Simulation summary

PET-OMat-S (machine-learned potential) predicts that AsSc5Te5 (C2/m) has a lowest optical-branch frequency at the BZ center (negative for an imaginary mode) of 54.62 cm^-1.

DFT-PBEsol predicts that Co4Ir3 (P-1) has a lowest optical-branch frequency at the BZ center (negative for an imaginary mode) of 108.3 cm^-1.

EAM (force field) predicts that MoTa6W (I4/mmm) has a lowest optical-branch frequency at the BZ center (negative for an imaginary mode) of 94.57 cm^-1.

DFT-PBEsol predicts that K2Sn3Te5 (C2/m) has a lowest optical-branch frequency at the BZ center (negative for an imaginary mode) of 13.66 cm^-1.

DFT-PBEsol predicts that Na3CrO4 (I-42m) has a lowest optical-branch frequency at the BZ center (negative for an imaginary mode) of 129.4 cm^-1.

MACE-MPA-0 (machine-learned potential) predicts that In6La (P4/nbm) has a lowest optical-branch frequency at the BZ center (negative for an imaginary mode) of 17.23 cm^-1.

PET-OMat-S (machine-learned potential) predicts that AgAl3Ge2Y3 (P-62m) has a lowest optical-branch frequency at the BZ center (negative for an imaginary mode) of 91.36 cm^-1.

PET-OMat-S (machine-learned potential) gives AuInSe3Sn (Cmcm) a lowest optical-branch frequency at the BZ center (negative for an imaginary mode) of 13.11 cm^-1.

DFT-PBEsol predicts that Zr3Ta2C5 (C2/m) has a lowest optical-branch frequency at the BZ center (negative for an imaginary mode) of 126.5 cm^-1.

DFT-PBEsol predicts that AgAlTe2 (Pmn21) has a lowest optical-branch frequency at the BZ center (negative for an imaginary mode) of 22.33 cm^-1.

DFT-PBEsol predicts that CaFeNiSi2 (I-4m2) has a lowest optical-branch frequency at the BZ center (negative for an imaginary mode) of 211.3 cm^-1.

DFT-PBEsol predicts that AuBr6Cs2Cu (I4/mmm) has a lowest optical-branch frequency at the BZ center (negative for an imaginary mode) of 35.31 cm^-1.